Relaxed structures from a DFT study of the gas-phase ligand exchange MoH2Cp2 + SiCl4 → MoHCp2Cl + SiHCl3

They can include metastable forms and fragments. Learned potentials proposed many of the starting structures.

The products' complex (10 C, 4 Cl, 12 H, 1 Mo and 1 Si atoms, singlet), relaxed in ωB97X-D3(BJ):
28
pbc="F F F"
Mo 0.371 -0.254 -0.387
C -1.277 -1.678 -0.929
H -2.229 -1.352 -1.344
C -1.009 -1.926 0.451
H -1.7 -1.773 1.277
C 0.321 -2.391 0.561
H 0.835 -2.589 1.498
C 0.917 -2.441 -0.729
H 1.921 -2.791 -0.96
C -0.092 -2.018 -1.658
H 0.009 -2.015 -2.74
C 1.775 0.939 -1.751
H 2.767 0.606 -2.047
C 1.471 1.805 -0.671
H 2.187 2.161 0.066
C 0.075 2.032 -0.624
H -0.45 2.646 0.104
C -0.527 1.314 -1.704
H -1.582 1.335 -1.972
C 0.53 0.652 -2.409
H 0.417 0.083 -3.327
H 0.163 1.841 2.623
H -0.678 0.326 0.749
Cl 1.897 -0.1 1.536
Si -1.069 1.501 3.328
Cl -1.151 -0.463 3.826
Cl -2.698 1.961 2.188
Cl -1.195 2.59 5.043
